Computed values

At the SevenNet-0 (machine-learned potential) level, Ga2AlAsSb2 (I-4m2) shows an elastic constant C11 of 46.75 GPa, an elastic constant C12 of 61.47 GPa, an elastic constant C13 of 36.77 GPa, an elastic constant C33 of 74.12 GPa and an elastic constant C44 of 3.33 GPa.
According to PBE, cubic GaSb (remark: doubtful) has an elastic constant C11 of 68.17 GPa and an elastic constant C12 of 34.22 GPa. In the lab, it shows a C11 of 88.5 GPa (single crystal, 298 K, adiabatic) and a C12 of 40.2 GPa.
According to PBEsol, ZrSiC2 (R3m, no. 160) (remark: doubtful: the cell is unstable against strain in DFT) has an elastic constant C11 of 283.3 GPa, an elastic constant C12 of 94.07 GPa, an elastic constant C13 of 98.30 GPa, an elastic constant C33 of 363.1 GPa and an elastic constant C44 of -17.62 GPa.
At the PET-OMat-S (machine-learned potential) level, Au5W3 (Im-3m, no. 229) (remark: doubtful: the cell is unstable against strain in DFT) shows an elastic constant C11 of 173.1 GPa, an elastic constant C12 of 222.4 GPa and an elastic constant C44 of 97.50 GPa.